DFT-PBEsol gives a single Sn adatom on the Mo(100) surface a distance to the nearest Mo atom (at its lowest site) of 2.79 Å, a height above the clean surface's outermost atom (at its lowest site) of 1.59 Å, a Bader charge (at its lowest site) of -0.31 e and a magnitude of its Hirshfeld spin moment (at its lowest site) of 0.00 μB.